Computed values

At the rVV10 level, VWS2Se2 (P-3m1) shows a lowest optical phonon frequency at Γ (imaginary shown as negative) of 15.66 1/cm.
According to GGA-PBEsol, WAgLiO4 (I-4) has a lowest optical phonon frequency at Γ (imaginary shown as negative) of 59.65 1/cm, a mean clamped-ion dielectric constant of 3.468, a long-wavelength index of refraction (isotropic average) of 1.862 and a n_e − n_o of 0.121.
According to MACE-MPA-0 (machine-learned potential), PtPd3CoAl5 (Pmm2) has a lowest optical phonon frequency at Γ (imaginary shown as negative) of 50.45 1/cm.
At the PET-MAD-S 1.6 (machine-learned potential) level, Zn4NbTi (F-43m) shows a lowest optical phonon frequency at Γ (imaginary shown as negative) of 95.78 1/cm.
According to PET-OMat-S (machine-learned potential), AlCu2W (P4/mmm) has a lowest optical phonon frequency at Γ (imaginary shown as negative) of 132.7 1/cm.
At the GGA-PBEsol level, GaLuB2O6 (R-3) shows a lowest optical phonon frequency at Γ (imaginary shown as negative) of 129.2 1/cm, a mean clamped-ion dielectric constant of 3.624, a long-wavelength index of refraction (isotropic average) of 1.904 and a n_e − n_o of -0.098.
According to GGA-PBEsol, In5Zr4Mg (P4/mmm) has a lowest optical phonon frequency at Γ (imaginary shown as negative) of 25.60 1/cm.
According to r2SCAN+D3(BJ), C18H10Te2 (P2_1/c) has a lowest optical phonon frequency at Γ (imaginary shown as negative) of 25.10 1/cm.
At the rigid-ion Morse (force field) level, Co2MgO3 (C2/m) shows a lowest optical phonon frequency at Γ (imaginary shown as negative) of 153.4 1/cm.
According to PET-MAD-S 1.6 (machine-learned potential), AgRb2Br7 (I4/mmm) has a lowest optical phonon frequency at Γ (imaginary shown as negative) of -30.42 1/cm.
According to MACE-MPA-0 (machine-learned potential), strontium digallide (P6/mmm) (under uniaxial strain of +4.5% in the [1-100] direction, other dimensions fixed) has a lowest optical phonon frequency at Γ (imaginary shown as negative) of 79.37 1/cm.
According to PET-MAD-S 1.6 (machine-learned potential), K5AgO2Se (P4/mmm) has a lowest optical phonon frequency at Γ (imaginary shown as negative) of 55.65 1/cm.
According to MACE-MPA-0 (machine-learned potential), ZrTaSr2O6 (R-3) has a lowest optical phonon frequency at Γ (imaginary shown as negative) of -29.98 1/cm.
At the PET-OMAD-S (machine-learned potential) level, Ta6V2Pt (Immm) shows a lowest optical phonon frequency at Γ (imaginary shown as negative) of 67.31 1/cm.
According to SevenNet-0 (machine-learned potential), IrCo3Ni3 (R3m) has a lowest optical phonon frequency at Γ (imaginary shown as negative) of 47.50 1/cm.
According to MACE-MPA-0 (machine-learned potential), Fe8V3Mg (R3m) has a lowest optical phonon frequency at Γ (imaginary shown as negative) of 74.91 1/cm.